Within DFT-PBEsol, B diffusion along the Σ11 (113)[1-10] symmetric tilt grain boundary in fcc Ir (remark: the same calculation in r2SCAN missed its lab check) is found to have a barrier to interstitial diffusion of B along [1-10] of 2.39 eV and a barrier to interstitial diffusion of B along [33-2] of 2.81 eV.

Within DFT (r2SCAN), B diffusion along the (10-11)[1-210] symmetric tilt grain boundary in hcp Ru (remark: this method missed its lab check) is found to have a barrier to interstitial diffusion of B along [1-210] of 1.13 eV and a barrier to interstitial diffusion of B along [10-1-2] of 2.10 eV.